DFT results

TiW2S3Se3 (P3m1) was studied in revTPSS, where its density of states within about 0.2 eV of the Fermi energy equals 0.346 states/eV per atom.

Within LDA, GeSiCSn (R3m) is found to have a density of states within about 0.2 eV of the Fermi energy of 0.375 states/eV per atom and a mean carrier speed at the Fermi energy of 8.412 10⁵ m/s.

Within PBEsol, a two-dimensional (2D) nanosheet of niobium tungsten sulfide (NbWS4) is found to have a density of states within about 0.2 eV of the Fermi energy of 0.447 states/eV per atom.

Within WC, rock-salt VO (Fm-3m) is found to have a density of states within about 0.2 eV of the Fermi energy of 1.150 states/eV per atom and a mean carrier speed at the Fermi energy of 4.449 10⁵ m/s.

Zr3Nb2C5 (I4/mmm) was studied in LAK, where its density of states within about 0.2 eV of the Fermi energy equals 0.262 states/eV per atom.

Within PBE, lanthanum iron aluminum oxide (La2FeAlO6) (R-3) is found to have a density of states within about 0.2 eV of the Fermi energy of 0.714 states/eV per atom and a DOS spin polarization near EF of -32.28 %.

intermetallic Mg3Ag4In (R-3m) (under biaxial strain of -0.5% in the (0001) plane) was studied in PBEsol, where its density of states within about 0.2 eV of the Fermi energy equals 0.249 states/eV per atom, its energy difference ΔE with respect to the unstrained lattice equals 0.538 meV/atom and its average in-plane stress (tensile positive) equals -0.916 GPa.

intermetallic Pt3CoAl4 (R3) was studied in PBE, where its density of states within about 0.2 eV of the Fermi energy equals 0.597 states/eV per atom.

rutile-type RuO2 was studied in WC, where its density of states within about 0.2 eV of the Fermi energy equals 0.581 states/eV per atom.

Within r2SCAN, HfVW (Imma) is found to have a density of states within about 0.2 eV of the Fermi energy of 1.258 states/eV per atom.

intermetallic Pt3Cd3Pb2 (Pmm2) was studied in PBEsol (remark: doubtful), where its density of states within about 0.2 eV of the Fermi energy equals 0.363 states/eV per atom.

Within TPSS, TiP-type HfP (remark: doubtful: the average over energy may be far from the value at the Fermi level itself, and can even change the other way) is found to have a density of states within about 0.2 eV of the Fermi energy of 0.244 states/eV per atom.

Within PBE, intermetallic MoRu (P-6m2) ((0001) plane strained biaxially by +1.6%, remaining dimensions unchanged) is found to have a density of states within about 0.2 eV of the Fermi energy of 1.026 states/eV per atom, a mean carrier speed at the Fermi energy of 4.510 10⁵ m/s, an energy difference ΔE with respect to the unstrained lattice of 15.00 meV/atom and an average in-plane stress (tensile positive) of 9.425 GPa.

Mg3CO (Cmme) (at 8 GPa) was studied in LDA, where its density of states within about 0.2 eV of the Fermi energy equals 0.097 states/eV per atom.

Within LAK, intermetallic NiCu (Cmmm) (remark: doubtful: the k-mesh, or the interpolation on it, may be too coarse) is found to have a density of states within about 0.2 eV of the Fermi energy of 0.779 states/eV per atom and a mean carrier speed at the Fermi energy of 3.659 10⁵ m/s.

B2NSb (P-6m2) (at the lattice parameters of B2NAs) was studied in rev-vdW-DF2, where its density of states within about 0.2 eV of the Fermi energy equals 0.088 states/eV per atom.